## Ru2P2SeS (Pc), 2 + 2 superlattice
hybrid DFT (HSE06) results
average distance from Se to its 4 nearest neighbors: 2.371 Å
average distance from S to its 4 nearest neighbors: 2.310 Å